Calculated properties

At the r2SCAN+rVV10 level, wz-AlN:Ca,Si with 8.33% Ca and 8.33% Si as percentages of all cation sites ((0001) film, equibiaxial strain -3%, one SQS realization, cell contents Al40Ca4Si4N48) shows a cell volume normalized per cation site of 20.62 Å^3, an axial ratio c/a of 1.684, an average internal cell parameter u, in units of c of 0.3730 and a σ∥ (mean in-plane stress, tensile positive) of -13.9 GPa.
According to r2SCAN+rVV10, wurtzite Al0.67Sc0.33N with Si on 6.25% of the cation sites and compensating vacancies on 2.08% of the cation sites (stress-free, one quasi-random Al28Sc16Si3N48 cell, uniform polarization reversal through the layered hexagonal structure) has a volume per cation at the transition state of 21.75 Å^3, an axial ratio c/a of the saddle-point configuration of 1.280 and a theoretical E_gap (at the transition state) of 1.9 eV.